Simulation summary

xenon (Xe) (#225), under 4 GPa
functional: HSE06+BSE
refractive index n at 589 nm with electron-hole interaction: 1.897
measured: Xe (solid, Fm-3m) at ambient pressure: refractive index 1.485 (at 589 nm, 80 K)

CaGeN$_{4}$SiZn (#82), +2% (001) biaxial strain
functional: HSE06+BSE
refractive index n at 589 nm with electron-hole interaction: 2.372

C4H12Sn (Pnma)
functional: HSE06+BSE
refractive index n at 589 nm with electron-hole interaction: 1.720

zinc metasilicate (ZnSiO$_{3}$) (#167)
functional: HSE06+BSE
refractive index n at 589 nm with electron-hole interaction: 1.923
measured: ZnSiO3 (amorphous): refractive index 1.65 (at 589 nm)

cubic monocalcium silicate perovskite, ε = -4.5% along [001], all other strain components zero
functional: HSE06+BSE
refractive index n at 589 nm with electron-hole interaction: 1.937
measured: unstrained CaSiO3 (phase not stated): refractive index 1.62

Al$_{6}$N$_{5}$P (#146)
functional: HSE06+BSE
refractive index n at 589 nm with electron-hole interaction: 2.380

PtN2 (Pa-3)
functional: HSE06+BSE
refractive index n at 589 nm with electron-hole interaction: 4.603

ilmenite-type magnesium metagermanate, -0.5% [0001] uniaxial strain
functional: HSE06+BSE
refractive index n at 589 nm with electron-hole interaction: 1.921
measured: unstrained MgGeO3 (phase not stated): refractive index 1.759 (at 589 nm, greatest principal value)

lead orthogermanate (Pb$_{2}$GeO$_{4}$) (#139), under 16 GPa
functional: HSE06+BSE
refractive index n at 589 nm with electron-hole interaction: 2.799

BeCdSiO4 (I-4)
functional: G0W0+BSE
refractive index n at 589 nm with electron-hole interaction: 1.769

LaO$_{6}$SbZr (#149)
functional: HSE06+BSE
refractive index n at 589 nm with electron-hole interaction: 2.062

andalusite (Al$_{2}$O$_{5}$Si)
functional: HSE06+BSE
refractive index n at 589 nm with electron-hole interaction: 1.678
measured: refractive index 1.639 (andalusite, at 589 nm, mean over directions)